the polar Pca2₁ phase of ZrO<sub>2</sub> with 6.25 cat.% Er and compensating vacancies on 1.56% of O sites (stress-free, one Zr<sub>30</sub>Er<sub>2</sub>O<sub>63</sub> SQS, monodomain, 1 = long axis, 3 = polarization direction with fluorite as the nonpolar reference) was studied in hybrid DFT (HSE06) (remark: not checked against measurements), where its e33 equals -1.19 C m⁻², its e31 equals -1.58 C m⁻², its e32 equals -1.64 C m⁻², its e15 equals -0.24 C m⁻² and its e24 equals 0.63 C m⁻².

Ni(CH<sub>2</sub>CHCH<sub>2</sub>)<sub>2</sub> adspecies on the Si termination of NiSi<sub>2</sub>(111) was studied in detailed balance with unit sticking on rev-vdW-DF2 (remark: this method missed its lab check on binding energies), where its desorption rate constant at 200 °C, log10(k/s⁻¹) equals -12.0, its desorption rate constant at 300 °C, log10(k/s⁻¹) equals -6.8 and its desorption rate constant at 400 °C, log10(k/s⁻¹) equals -3.1.

Within HSE06 on r2SCAN geometries, an H atom (neighbours Ga at 1.52 Å (which has 4 O); nearest O at 2.35 and 2.52 Å) at an O vacancy holding one H (charge 0; as H on metal; the missing O was bonded to 3 Ga; nearest metals Ga at 1.8 Å, Ga at 1.8 Å, Ga at 2.5 Å, Ga at 3.1 Å and Ga at 3.4 Å) in amorphous form of Ga<sub>2</sub>O<sub>3</sub> (remark: not checked against measurements; a learned potential made the glass; this form is never the stable one in HSE06) is found to have an isotropic hyperfine constant A<sub>iso</sub> of ¹H of 24.9 MHz, a ¹H hyperfine interaction along the principal axis of weakest coupling of 22.5 MHz, a principal value of A(¹H) with the second-largest magnitude of 23.5 MHz and a principal ¹H hyperfine coupling constant of greatest magnitude of 28.7 MHz.

A surface Rh atom (bonded to H and 9 Rh, and to Si of the adsorbate; 0.1 Å above the adsorbate-free surface's top heavy atom; one of 4 alike) beside reacted Si2H6 (split into H2Si2 (on Rh) and 4 × H (on Rh)) on clean Rh(111) surface (θ = 1.01 nm⁻²) was studied in r2SCAN ΔSCF on r2SCAN+rVV10 geometries (remark: its lab check passed, but had no case like this; other products may be lower), where its Rh 3d5/2 core-electron binding energy (CEBE) from E<sub>F</sub> on a scale anchored to one measured line equals 307.01 eV, its XPS chemical shift of Rh 3d5/2 from the substrate component equals -0.21 eV, its Rh 3d5/2 BE shift from the substrate line (initial-state part only) equals -0.46 eV and its final-state contribution to the Rh 3d5/2 core-level shift relative to the substrate peak equals 0.25 eV.

Within hybrid DFT (HSE06), wurtzite AlN with Zn on 16.7% of the cation sites and Ge on 16.7% of the cation sites (stress-free, one quasi-random Al32Zn8Ge8N48 cell, single domain) (remark: not checked against measurements) is found to have an e33 of 1.12 C m⁻², an e31 of -0.51 C m⁻², an e15 of -0.32 C m⁻² and a thin-film piezoelectric stress constant e31,f (clamped) of -0.81 C m⁻².

Within harmonic transition-state theory on r2SCAN+rVV10//rev-vdW-DF2, the reaction AlH(Me-amd)* → AlH* + Me-amd* on Al-terminated RuAl(100) (Me-amd: N,N'-dimethylacetamidinate) (remark: the same calculation in rev-vdW-DF2 missed its lab check on barriers) is found to have a log10 of the rate constant of the forward reaction in s⁻¹ at 200 °C of 9.5, a log10 of the rate constant of the forward reaction in s⁻¹ at 300 °C of 10.1, a log10 of the rate constant of the forward reaction in s⁻¹ at 400 °C of 10.5 and a log10 of the reverse reaction rate per site in s⁻¹ at unit coverages and 300 °C of 10.0.

An In atom (bonded to 5 O; 3.44 Å from the defect) at an O vacancy (charge 0; the missing O was bonded to 3 In and 1 Zn; nearest metals In at 1.5 Å, In at 2.0 Å, Zn at 2.8 Å, In at 2.8 Å and In at 3.3 Å) in amorphous InGaZnO4 of low density (5.24 g/cm³) was studied in HSE06 on r2SCAN geometries (remark: such values missed their lab check, which had only other elements; a learned potential made the glass; the sign means little, as η is near 1), where its C_Q (e²qQ/h) of ¹¹⁵In equals 86 MHz.

A Zn atom (bonded to 4 O; 3.68 Å from the defect) at interstitial H (charge +1; as a hydroxyl; nearest metals Ga at 2.4 Å, Zn at 2.5 Å, Ga at 3.1 Å, In at 3.2 Å and Zn at 3.7 Å) in amorphous indium gallium zinc oxide with an atomic ratio of In:Ga:Zn = 3:2:1 was studied in DFT (r2SCAN) (remark: not checked against measurements; a learned potential made the glass; without the cell's charged background, about 0.2 eV higher per unit of positive charge; with the core hole its sign may differ), where its Zn 1s binding energy shift in the initial-state approximation, relative to the Zn mean in the pristine film equals -0.30 eV and its Zn 1s binding energy shift in the initial-state approximation, relative to the same atom without the defect equals 0.03 eV.

Within PBE0-D3(BJ), the gas-phase reaction Ru(mmp)2 → Ru(mmp) + mmp (mmp: 1-methoxy-2-methyl-2-propoxo) (remark: not checked against measurements) is found to have a bond dissociation energy at 298 K (as an enthalpy) of 423.8 kJ mol⁻¹ and a reaction entropy at 298 K and 1 bar of 241 J/(mol K).

Within r2SCAN-D4//PBE0-D3(BJ), the gas-phase reaction Mo(cod)(CO)4 → Mo(cod)(CO)3 + CO (cod: 1,5-cyclooctadiene) (remark: this method missed its lab check) is found to have a bond dissociation energy at 298 K (as an enthalpy) of 159.3 kJ mol⁻¹.

Within r2SCAN-D4//ωB97X-D3(BJ), the reactant complex of the gas-phase reaction Si(CH3)3(N(CH3)2) + SiF(OH)(OSiH3)2 → Si(CH3)3(OSiF(OSiH3)2) + HN(CH3)2 (singlet; second reactant: a molecular model of a silanol beside a fluoride; surface modeled: silica) (remark: not checked against measurements) is found to have an enthalpy change from the free reactants at 298 K of -53.9 kJ mol⁻¹.

the intermediate in the aqueous cleavage of the Si-C bond of Si(OH)2-CH2 in the ring Si(OH)2CH2(SiH2CH2)2 (a cluster model of SiC or SiCO) by F⁻ (3 further explicit waters, etchant at 1 mol/L, associative path; at this point: adduct) was studied in B3LYP-D4/C-PCM, where its distance between the central Si and the leaving C equals 1.888 Å, its silicon–fluorine distance in the new bond equals 1.866 Å and its angle between the newly bound group and the leaving group at the reaction center equals 90 °.

Within HSE06 on r2SCAN geometries, a Zn atom (bonded to 4 O; 3.87 Å from the defect) at an O vacancy holding one H (charge +1; as H on metal; the missing O was bonded to 2 In and 1 Zn; nearest metals In at 2.1 Å, In at 2.1 Å, Zn at 2.2 Å, In at 3.2 Å and Zn at 3.2 Å) in amorphous In-Ga-Zn oxide (In:Ga:Zn = 5:1:3) (remark: such values missed their lab check; a learned potential made the glass) is found to have a ⁶⁷Zn NMR quadrupolar coupling parameter C_Q of -32.0 MHz.

the gas-phase dissociative electron attachment e⁻ + GaMe(OMe)2 → GaMe(OMe)⁻ + OCH3 was studied in r2SCAN-D4//ωB97X-D3(BJ) (remark: not checked against measurements), where its thermochemical onset at 0 K equals 2.26 eV.

the Na–Tl pair (neutral atoms, isolated) (lowest-lying state found, measured from the free-atom dissociation limit) was studied in scalar-relativistic LDA (remark: not checked against measurements; lacks spin-orbit coupling, which matters here), where its interatomic potential at 1.5 Å equals 14.45 eV, its interatomic potential at 1.6 Å equals 9.884 eV, its interatomic potential at 1.8 Å equals 4.627 eV, its interatomic potential at 2 Å equals 1.953 eV, its interatomic potential at 2.2 Å equals 0.571 eV and its interatomic potential at 2.4 Å equals -0.192 eV.

Se replacing O (Se<sub>O</sub>) in bixbyite In<sub>2</sub>O<sub>3</sub> (neutral charge state) was studied in HSE06 (partly with r2SCAN force constants) + T-matrix and Boltzmann transport (remark: the same calculation in r2SCAN missed its lab check), where its defect concentration for a 10% reduction in lattice thermal conductivity at 300 K equals 3.8e+19 per cm³ and its defect concentration for a 50% reduction in lattice thermal conductivity at 300 K equals 9.1e+20 per cm³.

The (110) surface of PtSi [Pnma] (outer planes as cut: Si/Pt/Pt/Si at depths of 0.0/0.5/0.6/1.1 Å, axes: 5.7 × 3.6 × 6.0 Å) was studied in RPBE//rev-vdW-DF2 (remark: not checked against measurements), where its surface energy equals 1.2 J m-2.

Within rev-vdW-DF2//r2SCAN+rVV10, the reaction 1/2 H2(g) → H(surface) on H adsorbed on clean Si(111)-2×2 (adatom and rest-atom structure), 5.2 atoms/nm² (surface unit cell of 1.53 nm²) (remark: r2SCAN+rVV10 missed its lab check on metals; a rebuilt layer, which a real surface needn't reach) is found to have a mean ΔE<sub>rxn</sub> from zero up to this coverage of -0.83 eV and a coverage-averaged reaction energy, 3.9 nm⁻² → this coverage of -1.05 eV.

sulfur occupying nickel sites at a Σ7 (321)/[-111] symmetrical tilt boundary in NiAl with the CsCl structure (solute concentration per unit boundary area: 3.26 nm⁻²) was studied in DFT (r2SCAN) (remark: the solute changed the boundary's structure), where its d<sub>min</sub>(S-Ni) equals 2.24 Å, its d<sub>min</sub>(S-Al) equals 2.41 Å and its expansion normal to the boundary relative to the clean boundary equals 0.32 Å.

A freestanding 0.59-nm-diameter nanowire oriented along the [100] direction of orthorhombic TiSi [Pnma, orthorhombic] (12 atoms/cell, cell formula Ti<sub>6</sub>Si<sub>6</sub>) was studied in DFT (r2SCAN), where its proportion of bulk bonds up to 3.08 Å long missing from the unrelaxed as-cut structure equals 44 % and its ratio of undercoordinated to total atoms N<sub>uc</sub>/N<sub>tot</sub> for the ideal bulk truncation equals 100 %.

Within PBEsol on r2SCAN geometries, amorphous MoN with one Mo atom replaced by Ag (sample mean, one value per site) (remark: not checked against measurements; a learned potential made the glass; some hops end in hardly any well; some hops differ from the host atom's; only 1 site gave a value; sites were chosen for an easy hop of the host's atom) is found to have a ΔE<sub>a</sub> vs Mo self-diffusion, vacancy hop (barrier difference − binding) of -2.30 eV.

the gas-phase dissociation Si(nBu)Cl2 → SiCl2 + nBu was studied in B2GP-PLYP-D3(BJ)//ωB97X-D3(BJ) (remark: not checked against measurements), where its bond dissociation energy at 0 K equals 1.96 eV.

Within DFT (r2SCAN), an O atom (bonded to 2 In and 1 Ga at 1.93 to 2.16 Å) in amorphous indium gallium zinc oxide with an atomic ratio of In:Ga:Zn = 4:2:3 (pristine, quenched model 6) (remark: such values missed their lab check; a learned potential made the glass) is found to have a ¹⁷O C_Q of 4.26 MHz and an EFG asymmetry parameter η of 0.81.

ε-NiIn (DFT-r2SCAN optimised crystal structure) was studied in r2SCAN+SOC + Boltzmann transport with a constant mean free path (remark: the same calculation in r2SCAN missed its lab check; so anisotropic that a polycrystal's value can lie far from the mean), where its apparent carrier conc. n<sub>Hall</sub> at 295 K (from magnitude of avg. R<sub>H</sub>) equals 1.51 ×10²² cm⁻³ and its Hall mobility per nm of mean free path at 295 K equals 3.08 cm2/V·s.